Computed values

Task: estimate the r2SCAN+rVV10 result for the reaction O-SiCl3* + H2O → O-SiCl2(OH)* + HCl (co-reactant's ligand exchange; following O-H* + SiCl4 → O-SiCl3* + HCl; the grafted Si is bonded to one O of the surface) on amorphous InGaZnO4 with 6.9 OH/nm² (1.16 nm² cell) (remark: one patch of a glass that a learned potential made).
Answer: zero-point correction to E_a from the adsorbed state 0.00 eV, ΔZPE of the transition state relative to the separated reactants 0.13 eV, zero-point correction to E_ads before reaction 0.13 eV and zero-point vibrational contribution to the energy of reaction, from isolated reactants to isolated products -0.03 eV

Task: estimate the r2SCAN+rVV10 result for the etch step (*Ge)2(*GeI)GeI + I(g) → (*Ge)2GeI2 + *GeI• (I• breaking the Ge-Ge dimer bond) on Ge(100)(2×1)-I, one I atop each dimer atom (1.28 nm² cell) (remark: its electronic state is in doubt).
Answer: zero-point vibrational energy correction to the barrier from the adsorbed state -0.02 eV

Task: estimate the r2SCAN+rVV10 result for the ligand transfer F* + B(OCH3)3 → OCH3* + BF(OCH3)2, which hands OCH3 to a top Hf atom (originally bonded to 5 F and 3 O) on fluorinated (-111) facet of m-HfO2 carrying 18.3 F per square nanometre (1.31 nm² cell) (remark: the starting site has a lower form; the surface is metastable, as it has a lower form).
Answer: zero-point vibrational energy correction to the barrier from the adsorbed state -0.06 eV, zero-point correction to the apparent activation barrier, measured from the separated reactants 0.04 eV and ΔZPE of adsorption before reaction 0.1 eV

Q: What does r2SCAN+rVV10 give for the reaction GaCl3(g) → GaCl2* + Cl* (dissociative adsorption; GaCl2 goes to the Sb atom and Cl to the Ga atom) at two bonded surface atoms (bare Ga and bare Sb) on clean GaSb(110) surface (1.58 nm² cell)?
A: The zero-point correction to E_a from the adsorbed state is -0.01 eV, the ΔZPE of the transition state relative to the separated reactants is 0.01 eV, the zero-point correction to E_ads before reaction is 0.02 eV and the ZPE(product) − ZPE(separated reactants) is 0.01 eV.

Q: What does r2SCAN+rVV10 give for the reaction O-SiH2(OH)* + H2O → O-SiH(OH)2* + H2 (co-reactant's ligand exchange; following O-H* + SiH2(NEt2)2 → O-SiH2(NEt2)* + HNEt2 and then O-SiH2(NEt2)* + H2O → O-SiH2(OH)* + HNEt2; the grafted Si is bonded to one O of the surface) on SiO2(101) (α-cristobalite, 4.9 single silanols/nm²) (1.63 nm² cell)?
A: The ΔE_ZPE for the forward barrier from the adsorbed state is -0.13 eV, the zero-point energy of the transition state relative to that of the isolated reactants is -0.02 eV, the zero-point correction to the adsorption energy of the unreacted molecule is 0.11 eV and the vibrational zero-point energy of the separated products relative to the separated reactants is -0.12 eV.

Q: What does r2SCAN+rVV10 give for the etch step (*N)(*O)2Si(NH2) + HF(g) + H2O(g) → (*N)(*O)2SiF + H2O(g) + NH3(g) (HF replacing NH2, with H2O as the proton's relay) on amorphous Si2N2O surface bearing 1.7 NH2 groups, 3.4 OH groups and 3.4 NH groups per square nanometer (at the Si that starts bonded to O at 1.63, O at 1.64, N at 1.71 and N at 1.72 Å, whose 1.71 Å bond breaks, 1.18 nm² cell) (remark: one patch of a glass that a learned potential made; one site of one small amorphous model; the surface is metastable, as it has a lower form)?
A: The ZPE(TS) − ZPE(adsorbed reactant) is 0.04 eV and the zero-point energy correction to the co-adsorption energy of the two reactant molecules is 0.17 eV.

Task: estimate the r2SCAN+rVV10 result for the etch step (*N)2(*NH)Si(SH) + HCl(g) → (*N)2(*NH)SiCl + H2S(g) (HCl replacing SH) on (0001) surface of β-Si3N4 terminated by NH2 (6.0 nm⁻²) and NH (6.0 nm⁻²) (1.50 nm² cell) (remark: a proton is already shared or passed in the adsorbed state; the saddle may be that of another motion).
Answer: ZPE(TS) − ZPE(adsorbed reactant) -0.15 eV

Task: estimate the r2SCAN+rVV10 result for the etch step (*GeH)(*Si)2Si(OH) + H2O(g) → (*GeH)(*Si)Si(OH)2 + *SiH (H2O breaking the Si-Si back bond) on Si0.5Ge0.5(100) with an Si-OH and an Ge-H end to every dimer, on alternate sides of the row (at a site where one Si atom starts bonded to O at 1.66, Si at 2.35, Si at 2.37, Ge at 2.47 Å, 1.22 nm² cell) (remark: one random arrangement of the alloy).
Answer: zero-point vibrational energy correction to the barrier from the adsorbed state -0.04 eV, zero-point correction to the apparent activation barrier, measured from the separated reactants 0.05 eV, ΔZPE of adsorption before reaction 0.09 eV and ZPVE correction to ΔE_rxn (product relative to separated reactants) 0.03 eV